First-principles data

Crystal & Space group & Case & Functional & Remark & Result \\
\hline
AlIr & Pm$\bar{3}$m & free-standing 1.48 nm thick (110) film, 7 atomic layers thick, [1$\bar{1}$0] transport direction, T = 300 K & RPBE on rescaled r2SCAN geometries & not checked against measurements & G$_{ball}$/W 6.67 G₀/nm; G$_{ballistic}$/A 0.344 ×10¹⁵ S/m²; bulk-normalized ballistic conductance per area 1.07; electrical conductivity normalized to the bulk value for the same constant relaxation time 0.969 \\
Cu & Fm$\bar{3}$m & free-standing 0.62 nm thick (111) film, 3 atomic planes, ordered array of 9 H adatoms per nm² on the upper surface, at 300 K, current flow in the [1$\bar{2}$1] direction & RPBE on rescaled r2SCAN geometries & not checked against measurements & G$_{ball}$/W 6.09 G₀/nm; G$_{ballistic}$/A 0.742 ×10¹⁵ S/m²; bulk-normalized ballistic conductance per area 0.691; electrical conductivity normalized to the bulk value for the same constant relaxation time 0.494; ballistic conductance ratio G/G$_{clean}$ (same crystallographic direction) 0.663 \\
Ir & Fm$\bar{3}$m & free-standing 1.09 nm thick (110) film, 8 atomic planes, ordered array of 9.5 O adatoms per nm² on the upper surface, at 300 K, current flow in the [001] direction & PBEsol + non-self-consistent spin-orbit coupling on rescaled r2SCAN geometries & not checked against measurements & width-normalised ballistic conductance for a chemical potential shift of -0.2 eV 12.7 G₀/nm; width-normalised ballistic conductance for a chemical potential shift of -0.1 eV 13.8 G₀/nm; width-normalised ballistic conductance for a chemical potential shift of +0.1 eV 13.4 G₀/nm; width-normalised ballistic conductance for a chemical potential shift of +0.2 eV 12.7 G₀/nm \\
Nb & Im-3m & free-standing 0.47 nm thick (110) film, 2 atomic layers, 300 K, current along [001] & PBEsol + non-self-consistent spin-orbit coupling on rescaled r2SCAN geometries & not checked against measurements & G$_{ball}$/W 12.6 G₀/nm; G$_{ballistic}$/A 2.11 ×10¹⁵ S/m²; bulk-normalized ballistic conductance per area 1.07; electrical conductivity normalized to the bulk value for the same constant relaxation time 1.04 \\
AlRu & Pm$\bar{3}$m & free-standing 1.9 nm thick (110) film, 9 atomic layers thick, [1$\bar{1}$0] transport direction, T = 300 K & RPBE on rescaled r2SCAN geometries & not checked against measurements; functionals differ widely on its moments & width-normalised ballistic conductance for a chemical potential shift of -0.2 eV 24.5 G₀/nm; width-normalised ballistic conductance for a chemical potential shift of -0.1 eV 23.5 G₀/nm; width-normalised ballistic conductance for a chemical potential shift of +0.1 eV 20.0 G₀/nm; width-normalised ballistic conductance for a chemical potential shift of +0.2 eV 17.0 G₀/nm \\
AlRh & Pm$\bar{3}$m & free-standing 1.04 nm thick (100) film, thickness 7 atomic layers, two Al-terminated surfaces, T = 300 K, I ∥ [011] & PBEsol + non-self-consistent spin-orbit coupling on rescaled r2SCAN geometries & not checked against measurements; the relaxation wasn't fully converged; functionals differ widely on its moments; run without spin, though it may be magnetic & width-normalised ballistic conductance for a chemical potential shift of -0.2 eV 6.25 G₀/nm; width-normalised ballistic conductance for a chemical potential shift of -0.1 eV 7.80 G₀/nm; width-normalised ballistic conductance for a chemical potential shift of +0.1 eV 11.9 G₀/nm; width-normalised ballistic conductance for a chemical potential shift of +0.2 eV 13.0 G₀/nm \\
CoSi$_{2}$ & Fm$\bar{3}$m & free-standing 0.75 nm thick (110) film, 4 atomic layers thick, [1$\bar{1}$0] transport direction, T = 300 K & r²SCAN & not checked against measurements & width-normalised ballistic conductance for a chemical potential shift of -0.2 eV 6.01 G₀/nm; width-normalised ballistic conductance for a chemical potential shift of -0.1 eV 6.35 G₀/nm; width-normalised ballistic conductance for a chemical potential shift of +0.1 eV 7.88 G₀/nm; width-normalised ballistic conductance for a chemical potential shift of +0.2 eV 7.22 G₀/nm \\
Al & Fm$\bar{3}$m & free-standing 1.15 nm thick (111) film, 5 atomic planes, ordered array of 7.3 Cl adatoms per nm² on the upper surface, at 300 K, current flow in the [10$\bar{1}$] direction & r²SCAN & not checked against measurements; the adsorbed atoms are so close that they probably repel and overlap & width-normalised ballistic conductance for a chemical potential shift of -0.2 eV 13.5 G₀/nm; width-normalised ballistic conductance for a chemical potential shift of -0.1 eV 13.1 G₀/nm; width-normalised ballistic conductance for a chemical potential shift of +0.1 eV 14.4 G₀/nm; width-normalised ballistic conductance for a chemical potential shift of +0.2 eV 14.3 G₀/nm \\
TiN & Fm$\bar{3}$m & free-standing 2.96 nm thick (100) film, 14 atomic layers thick, [001] transport direction, T = 300 K & r²SCAN & not checked against measurements & G$_{ball}$/W 42.0 G₀/nm; G$_{ballistic}$/A 1.10 ×10¹⁵ S/m²; bulk-normalized ballistic conductance per area 0.975; electrical conductivity normalized to the bulk value for the same constant relaxation time 0.924 \\
NbAs & I4$_{1}$md & free-standing 0.59 nm thick (001) film, non-symmetric slab, 4 layers of atoms, niobium-terminated upper face decorated with ordered fluorine adatoms (8.3 nm⁻²), at 300 K, current parallel to the more resistive <100> axis in the film plane & PBEsol on rescaled r2SCAN geometries & not checked against measurements; functionals differ widely on its moments & G$_{ball}$/W 1.84 G₀/nm; G$_{ballistic}$/A 0.244 ×10¹⁵ S/m²; bulk-normalized ballistic conductance per area 4.49; electrical conductivity normalized to the bulk value for the same constant relaxation time 1.62; ballistic conductance ratio G/G$_{clean}$ (same crystallographic direction) 0.389 \\
TaN & P$\bar{6}$m2 & free-standing 0.72 nm thick (0001) film, 5 atomic layers, Ta-terminated on both sides, ordered O adlayer of 6.7 atoms/nm² on the top surface, T = 300 K, transport along [11$\bar{2}$0] & r²SCAN & not checked against measurements; a slightly lower magnetic state may exist & width-normalised ballistic conductance for a chemical potential shift of -0.2 eV 8.53 G₀/nm; width-normalised ballistic conductance for a chemical potential shift of -0.1 eV 8.54 G₀/nm; width-normalised ballistic conductance for a chemical potential shift of +0.1 eV 6.61 G₀/nm; width-normalised ballistic conductance for a chemical potential shift of +0.2 eV 5.57 G₀/nm \\
MoP & P$\bar{6}$m2 & free-standing 1.11 nm thick (0001) film, thickness 7 atomic layers, two P-terminated surfaces, T = 300 K, I ∥ [11$\bar{2}$0] & PBEsol + non-self-consistent spin-orbit coupling on rescaled r2SCAN geometries & not checked against measurements; very sensitive to the Fermi level & width-normalised ballistic conductance for a chemical potential shift of -0.2 eV 8.31 G₀/nm; width-normalised ballistic conductance for a chemical potential shift of -0.1 eV 4.80 G₀/nm; width-normalised ballistic conductance for a chemical potential shift of +0.1 eV 6.18 G₀/nm; width-normalised ballistic conductance for a chemical potential shift of +0.2 eV 8.82 G₀/nm \\
MoSi2 & I4/mmm & free-standing 0.59 nm thick (101) film, 6 atomic layers, both faces Si-terminated and cut 0.99 Å above the next Mo layer, with 7.4 O atoms/nm² adsorbed in an ordered layer on the top face, 300 K, current along [010] & RPBE on rescaled r2SCAN geometries & not checked against measurements & G$_{ball}$/W 4.91 G₀/nm; G$_{ballistic}$/A 0.637 ×10¹⁵ S/m²; bulk-normalized ballistic conductance per area 5.71; electrical conductivity normalized to the bulk value for the same constant relaxation time 2.82; ballistic conductance ratio G/G$_{clean}$ (same crystallographic direction) 0.993 \\
RuSi & Pm-3m & free-standing 1.09 nm thick (111) film, 13 atomic layers, both faces Si-terminated, 300 K, current along [10-1] & RPBE on rescaled r2SCAN geometries & not checked against measurements & G$_{ball}$/W 7.28 G₀/nm; G$_{ballistic}$/A 0.510 ×10¹⁵ S/m²; bulk-normalized ballistic conductance per area 1.16; electrical conductivity normalized to the bulk value for the same constant relaxation time 0.843 \\
WSi$_{2}$ & I4/mmm & free-standing 0.68 nm thick (110) film, 3 atomic planes, ordered array of 5.6 F adatoms per nm² on the upper surface, at 300 K, current flow in the [1$\bar{1}$$\bar{1}$] direction & r²SCAN & not checked against measurements; magnetic here, unlike the bulk, perhaps spuriously & width-normalised ballistic conductance for a chemical potential shift of -0.2 eV 4.62 G₀/nm; width-normalised ballistic conductance for a chemical potential shift of -0.1 eV 4.05 G₀/nm; width-normalised ballistic conductance for a chemical potential shift of +0.1 eV 4.13 G₀/nm; width-normalised ballistic conductance for a chemical potential shift of +0.2 eV 3.98 G₀/nm \\
Au & Fm$\bar{3}$m & free-standing 0.48 nm thick (111) film, 2 atomic layers thick, [10$\bar{1}$] transport direction, T = 300 K & RPBE on rescaled r2SCAN geometries & not checked against measurements & width-normalised ballistic conductance for a chemical potential shift of -0.2 eV 5.48 G₀/nm; width-normalised ballistic conductance for a chemical potential shift of -0.1 eV 5.83 G₀/nm; width-normalised ballistic conductance for a chemical potential shift of +0.1 eV 6.05 G₀/nm; width-normalised ballistic conductance for a chemical potential shift of +0.2 eV 6.05 G₀/nm \\
Ag & Fm$\bar{3}$m & free-standing 0.73 nm thick (110) film, 5 atomic layers thick, [1$\bar{1}$0] transport direction, T = 300 K & r²SCAN & not checked against measurements & G$_{ball}$/W 8.90 G₀/nm; G$_{ballistic}$/A 0.950 ×10¹⁵ S/m²; bulk-normalized ballistic conductance per area 1.05; electrical conductivity normalized to the bulk value for the same constant relaxation time 1.04 \\
TaP & I4$_{1}$md & free-standing 0.65 nm thick (112) film, asymmetric slab of 6 atomic layers, Ta-terminated top surface, T = 300 K, transport along [1$\bar{1}$0] & PBEsol on rescaled r2SCAN geometries & not checked against measurements; functionals differ widely on its moments & width-normalised ballistic conductance for a chemical potential shift of -0.2 eV 3.24 G₀/nm; width-normalised ballistic conductance for a chemical potential shift of -0.1 eV 3.94 G₀/nm; width-normalised ballistic conductance for a chemical potential shift of +0.1 eV 3.64 G₀/nm; width-normalised ballistic conductance for a chemical potential shift of +0.2 eV 3.71 G₀/nm \\
CoSi & P213 & free-standing 0.66 nm thick (100) film, 12 atomic layers, both faces Co/Si-terminated and cut 1.32 Å above the next Co/Si layer, 300 K, current along the more conductive in-plane <100> axis & PBEsol on rescaled r2SCAN geometries & not checked against measurements; functionals differ widely on its moments & G$_{ball}$/W 4.02 G₀/nm; G$_{ballistic}$/A 0.474 ×10¹⁵ S/m²; bulk-normalized ballistic conductance per area 6.26; electrical conductivity normalized to the bulk value for the same constant relaxation time 5.59; percentage of ballistic conductance carried by majority-spin electrons 49 % \\
Al3Sc & Pm-3m & free-standing 1.89 nm thick (111) film, 8 atomic layers, with 3.5 O atoms/nm² adsorbed in an ordered layer on the top face, 300 K, current along [10-1] & r²SCAN & not checked against measurements & G$_{ball}$/W 7.88 G₀/nm; G$_{ballistic}$/A 0.323 ×10¹⁵ S/m²; bulk-normalized ballistic conductance per area 0.566; electrical conductivity normalized to the bulk value for the same constant relaxation time 0.302; ballistic conductance ratio G/G$_{clean}$ (same crystallographic direction) 0.839 \\
NiSi & Pnma & free-standing 0.17 nm thick (010) film, 1-atomic-layer slab, [001] transport direction, 300 K & RPBE on rescaled r2SCAN geometries & not checked against measurements; as cut, the layer is separate chains rather than a bonded sheet; partly reconstructed from the ideal cut & G$_{ball}$/W 1.79 G₀/nm; G$_{ballistic}$/A 0.820 ×10¹⁵ S/m²; bulk-normalized ballistic conductance per area 1.67; electrical conductivity normalized to the bulk value for the same constant relaxation time 0.965 \\
Mo & Im$\bar{3}$m & free-standing 1.18 nm thick (111) film, 13 atomic layers thick, [1$\bar{2}$1] transport direction, T = 300 K & RPBE on rescaled r2SCAN geometries & not checked against measurements & G$_{ball}$/W 7.68 G₀/nm; G$_{ballistic}$/A 0.500 ×10¹⁵ S/m²; bulk-normalized ballistic conductance per area 0.413; electrical conductivity normalized to the bulk value for the same constant relaxation time 0.149 \\
TiSi$_{2}$ & Fddd & free-standing 1.7 nm thick (001) film, lattice parameters ordered a < b < c, thickness 8 atomic layers, top face covered with an ordered layer of adsorbed nitrogen at 5.1 atoms/nm², [100] transport at 300 K & r²SCAN & not checked against measurements; magnetic here, unlike the bulk, perhaps spuriously; functionals differ widely on its moments & width-normalised ballistic conductance for a chemical potential shift of -0.2 eV 11.6 G₀/nm; width-normalised ballistic conductance for a chemical potential shift of -0.1 eV 11.0 G₀/nm; width-normalised ballistic conductance for a chemical potential shift of +0.1 eV 9.86 G₀/nm; width-normalised ballistic conductance for a chemical potential shift of +0.2 eV 10.6 G₀/nm \\
Os & P63/mmc & free-standing 1.51 nm thick (0001) film, 7 atomic layers, 300 K, current along [11-20] & PBEsol on rescaled r2SCAN geometries & not checked against measurements & G$_{ball}$/W 26.7 G₀/nm; G$_{ballistic}$/A 1.38 ×10¹⁵ S/m²; bulk-normalized ballistic conductance per area 1.16; electrical conductivity normalized to the bulk value for the same constant relaxation time 1.03 \\
NiAl & Pm-3m & free-standing 3.06 nm thick (111) film, 37 atomic layers, both faces Al-terminated, 300 K, current along [1-21] & RPBE on rescaled r2SCAN geometries & not checked against measurements & G$_{ball}$/W 28.8 G₀/nm; G$_{ballistic}$/A 0.716 ×10¹⁵ S/m²; bulk-normalized ballistic conductance per area 0.706; electrical conductivity normalized to the bulk value for the same constant relaxation time 0.599 \\
Pt & Fm-3m & free-standing 0.39 nm thick (100) film, 2 atomic layers, 300 K, current along [001] & r2SCAN on rescaled PBEsol geometries & not checked against measurements & G$_{ball}$/W 8.50 G₀/nm; G$_{ballistic}$/A 1.67 ×10¹⁵ S/m²; bulk-normalized ballistic conductance per area 0.808; electrical conductivity normalized to the bulk value for the same constant relaxation time 0.617 \\
NiSi$_{2}$ & Fm$\bar{3}$m & free-standing 1.26 nm thick (100) film, thickness 9 atomic layers, two Si-terminated surfaces, T = 300 K, I ∥ [001] & r²SCAN & not checked against measurements & G$_{ball}$/W 11.8 G₀/nm; G$_{ballistic}$/A 0.726 ×10¹⁵ S/m²; bulk-normalized ballistic conductance per area 1.39; electrical conductivity normalized to the bulk value for the same constant relaxation time 1.45 \\
WC & P-6m2 & free-standing 0.76 nm thick (10-10) film, 6 atomic layers, unlike faces with the top one C-terminated, 300 K, current along [1-210] & r²SCAN & not checked against measurements; a lower magnetic state may have been missed; magnetic here, unlike the bulk, perhaps spuriously; functionals differ widely on its moments & width-normalised ballistic conductance for a chemical potential shift of -0.2 eV 12.1 G₀/nm; width-normalised ballistic conductance for a chemical potential shift of -0.1 eV 11.7 G₀/nm; width-normalised ballistic conductance for a chemical potential shift of +0.1 eV 9.06 G₀/nm; width-normalised ballistic conductance for a chemical potential shift of +0.2 eV 8.09 G₀/nm \\
Al$_{2}$Cu & I4/mcm & free-standing 0.57 nm thick (110) film, 5-layer slab, Al-terminated on both sides, outermost Al–Al interlayer spacing 1.35 Å before relaxation, ordered N adlayer on the top surface at 4.9 atoms/nm², transport along [001] at 300 K & PBEsol on rescaled r2SCAN geometries & not checked against measurements & width-normalised ballistic conductance for a chemical potential shift of -0.2 eV 2.37 G₀/nm; width-normalised ballistic conductance for a chemical potential shift of -0.1 eV 3.14 G₀/nm; width-normalised ballistic conductance for a chemical potential shift of +0.1 eV 4.13 G₀/nm; width-normalised ballistic conductance for a chemical potential shift of +0.2 eV 3.69 G₀/nm \\
Ru & P6$_{3}$/mmc & free-standing 1.17 nm thick (10-10) film, 10-layer slab, Ru-terminated on both sides with an as-cut outer interlayer spacing of 0.78 Å, ordered O adlayer on the top surface at 8.7 atoms/nm², transport along [0001] at 300 K & RPBE on rescaled r2SCAN geometries & not checked against measurements; functionals differ widely on its moments & G$_{ball}$/W 12.3 G₀/nm; G$_{ballistic}$/A 0.808 ×10¹⁵ S/m²; bulk-normalized ballistic conductance per area 0.490; electrical conductivity normalized to the bulk value for the same constant relaxation time 0.245; percentage of ballistic conductance carried by majority-spin electrons 52 %; ballistic conductance ratio G/G$_{clean}$ (same crystallographic direction) 0.739 \\